DFT results

At the DFT-r2SCAN level, a Ca3 Mg4(101) slab [I4/mmm, tetragonal] (11.1 Å slab) shows an avg. NN distance rNN of 3.217 Å, a vertical distance between the film's topmost and bottommost nuclei of 10.22 Å and a minimum nearest-neighbour distance of 3.016 Å.

According to HSE06+D3, a sheet of Mg2SeI2 [R-3m] (1 layer) has an avg. NN distance rNN of 2.817 Å, a thickness between the outermost atoms of 6.499 Å and an a of 4.005 Å.

At the DFT-HSE06 level, a Cl1 Na1 O2(100) slab [C2/c, monoclinic] (5.8 Å slab) shows an avg. NN distance rNN of 1.745 Å, a vertical distance between the film's topmost and bottommost nuclei of 4.268 Å and a minimum nearest-neighbour distance of 1.547 Å.

At the DFT-HSE06 level, an Au1 Ga1 S2(112̄0) slab [R3̄m, rhombohedral] (5.4 Å slab) (remark: doubtful: the cell's symmetry or starting geometry may have kept it from a lower structure) shows an avg. NN distance rNN of 2.298 Å, a vertical distance between the film's topmost and bottommost nuclei of 3.842 Å and a minimum nearest-neighbour distance of 2.244 Å.

According to DFT-HSE06, a Ba1 Se3(001) slab [Cmcm, orthorhombic] (5.8 Å slab) has an avg. NN distance rNN of 2.586 Å, a vertical distance between the film's topmost and bottommost nuclei of 4.257 Å and a minimum nearest-neighbour distance of 2.362 Å.

According to DFT-r2SCAN, a Cl1 Cs1 O3(112̄0) slab [R3m, rhombohedral] (6.3 Å slab) has an avg. NN distance rNN of 1.811 Å, a vertical distance between the film's topmost and bottommost nuclei of 5.336 Å and a minimum nearest-neighbour distance of 1.481 Å.

At the HSE06+D3 level, an isolated sheet of B1 Se1 [P3̄m1, trigonal] (3 ML) shows an avg. NN distance rNN of 1.882 Å, a thickness between the outermost atoms of 18.22 Å and an average spacing between adjacent layers of 7.354 Å.

According to DFT-r2SCAN, a Ge1 Li1 Pd1 Sc1(110) slab [F4̄3m, cubic] (4.4 Å slab) has an avg. NN distance rNN of 2.565 Å, a vertical distance between the film's topmost and bottommost nuclei of 4.651 Å and a minimum nearest-neighbour distance of 2.485 Å.

At the DFT-r2SCAN level, a Ga1 In1 O2(101̄0) slab [R3̄m, rhombohedral] (5.2 Å slab) shows an avg. NN distance rNN of 1.904 Å, a vertical distance between the film's topmost and bottommost nuclei of 5.755 Å and a minimum nearest-neighbour distance of 1.771 Å.

According to DFT-r2SCAN, a Co3 V1(0001) slab [R3̄m, rhombohedral] (13.9 Å slab) (remark: doubtful) has an avg. NN distance rNN of 2.430 Å, a vertical distance between the film's topmost and bottommost nuclei of 12.13 Å and a minimum nearest-neighbour distance of 2.410 Å.

According to DFT-PBEsol, a thin film exposing the (110) face of Cu2 Pd1 Sc2 (ca. 12 Å thick, in the ordered crystal's own setting, outermost Cu sites occupied by Ni) has an avg. NN distance rNN of 2.542 Å, a thickness between the outermost atoms of 9.428 Å and a distance from a substituted site to the nearest host atom in the film of 2.403 Å.

According to DFT-r2SCAN, the (100) surface of La2Sc2Bi2P [I4/mmm] (9.7 Å film) has an avg. NN distance rNN of 2.771 Å, a vertical distance between the film's topmost and bottommost nuclei of 7.925 Å and a minimum nearest-neighbour distance of 2.446 Å.

According to DFT-r2SCAN, a Ge1 Ni1 Sc1(010) slab [Pnma, orthorhombic] (6.1 Å slab) has an avg. NN distance rNN of 2.494 Å, a vertical distance between the film's topmost and bottommost nuclei of 4.374 Å and a minimum nearest-neighbour distance of 2.385 Å.

At the DFT-r2SCAN level, a Mo3 Ti4(110) slab [C2/m, monoclinic] (8.0 Å slab) shows an avg. NN distance rNN of 2.584 Å, a vertical distance between the film's topmost and bottommost nuclei of 6.959 Å and a minimum nearest-neighbour distance of 2.469 Å.

At the DFT-r2SCAN level, the (11-20) surface of IrRhZn4Si2 [P-6m2] (8.1 Å film) shows an avg. NN distance rNN of 2.417 Å, a vertical distance between the film's topmost and bottommost nuclei of 6.144 Å and a minimum nearest-neighbour distance of 2.234 Å.

At the DFT-PBEsol level, a Co1 Fe2 Ni4(112̄0) slab [R3m, rhombohedral] (3.7 Å slab) shows an avg. NN distance rNN of 2.329 Å, a vertical distance between the film's topmost and bottommost nuclei of 2.365 Å and a minimum nearest-neighbour distance of 2.207 Å.

At the DFT-r2SCAN level, the (11-20) surface of Sc4PtAu2Zn [R-3m] (11.7 Å film) shows an avg. NN distance rNN of 2.773 Å, a vertical distance between the film's topmost and bottommost nuclei of 9.605 Å and a minimum nearest-neighbour distance of 2.667 Å.

At the DFT-r2SCAN level, an Ag1 Ti3(100) slab [P4/nmm, tetragonal] (4.3 Å slab) (remark: doubtful: the cell's symmetry or starting geometry may have kept it from a lower structure) shows an avg. NN distance rNN of 2.704 Å, a vertical distance between the film's topmost and bottommost nuclei of 2.816 Å and a minimum nearest-neighbour distance of 2.439 Å.

According to DFT-r2SCAN, a B1 Ga1 Mn1(110) slab [Cmmm, orthorhombic] (5.5 Å slab) has an avg. NN distance rNN of 2.082 Å, a vertical distance between the film's topmost and bottommost nuclei of 4.743 Å and a minimum nearest-neighbour distance of 1.708 Å.

According to DFT-r2SCAN, a Hf2 Ni1 Pt1 Si2(112̄0) slab [R3m, rhombohedral] (6.3 Å slab) has an avg. NN distance rNN of 2.433 Å, a vertical distance between the film's topmost and bottommost nuclei of 4.336 Å and a minimum nearest-neighbour distance of 2.345 Å.

At the DFT-HSE06 level, a Cd1 O6 Te1 Ti1(112̄0) slab [P312, trigonal] (5.2 Å slab) shows an avg. NN distance rNN of 1.858 Å, a vertical distance between the film's topmost and bottommost nuclei of 4.381 Å and a minimum nearest-neighbour distance of 1.680 Å.

At the DFT-r2SCAN level, the (100) surface of SrPd2GaSn [P4/nmm] (6.9 Å film) shows an avg. NN distance rNN of 2.700 Å, a vertical distance between the film's topmost and bottommost nuclei of 5.047 Å and a minimum nearest-neighbour distance of 2.454 Å.

At the DFT-HSE06 level, a Ba1 Se3 Si1(001) slab [C2/m, monoclinic] (16.0 Å slab) shows an avg. NN distance rNN of 2.456 Å, a vertical distance between the film's topmost and bottommost nuclei of 13.59 Å and a minimum nearest-neighbour distance of 2.204 Å.

At the DFT-r2SCAN level, a Br4 I1 Tl5(110) slab [I4/mmm, tetragonal] (10.0 Å slab) shows an avg. NN distance rNN of 3.280 Å, a vertical distance between the film's topmost and bottommost nuclei of 6.985 Å and a minimum nearest-neighbour distance of 3.244 Å.

At the DFT-PBEsol level, a thin film exposing the (110) face of Cu1 Sr2 (thickness ≈ 8 Å, Pd substituted for the outermost Cu) shows an avg. NN distance rNN of 3.128 Å, a thickness between the outermost atoms of 5.515 Å and a distance from a substituted site to the nearest host atom in the film of 2.987 Å.

According to DFT-PBEsol, an Au4 Ge1 Zn1(010) slab [Fddd, orthorhombic] (4.5 Å slab) has an avg. NN distance rNN of 2.667 Å, a vertical distance between the film's topmost and bottommost nuclei of 2.441 Å and a minimum nearest-neighbour distance of 2.639 Å.

At the DFT-r2SCAN level, an Au1 Cu1 Si2 Y1(100) slab [I4̄m2, tetragonal] (12.1 Å slab) shows an avg. NN distance rNN of 2.516 Å, a vertical distance between the film's topmost and bottommost nuclei of 10.59 Å and a minimum nearest-neighbour distance of 2.307 Å.

At the DFT-PBEsol level, a thin film exposing the (001) face of Ca1 F6 In1 (thickness ≈ 13 Å, Cl substituted for the outermost F) shows an avg. NN distance rNN of 2.123 Å, a thickness between the outermost atoms of 13.71 Å and a distance from a substituted site to the nearest host atom in the film of 2.564 Å.

According to DFT-r2SCAN, a Ca1 Ge1 Sr1(101̄0) slab [P6̄2m, hexagonal] (20.8 Å slab) has an avg. NN distance rNN of 3.115 Å, a vertical distance between the film's topmost and bottommost nuclei of 20.52 Å and a minimum nearest-neighbour distance of 2.891 Å.

According to DFT-PBEsol, a Fe4 Ru1 Zr5(101) slab [P4/mmm, tetragonal] (12.4 Å slab) has an avg. NN distance rNN of 2.642 Å, a vertical distance between the film's topmost and bottommost nuclei of 11.70 Å and a minimum nearest-neighbour distance of 2.545 Å.

At the DFT-r2SCAN level, a Rh8 Sn1(001) slab [I4/mmm, tetragonal] (7.7 Å slab) shows an avg. NN distance rNN of 2.624 Å, a vertical distance between the film's topmost and bottommost nuclei of 6.141 Å and a minimum nearest-neighbour distance of 2.604 Å.

At the DFT-PBEsol level, an As1 U1(110) slab [Pm3̄m, cubic] (9.8 Å slab) shows an avg. NN distance rNN of 2.930 Å, a vertical distance between the film's topmost and bottommost nuclei of 7.541 Å and a minimum nearest-neighbour distance of 2.869 Å.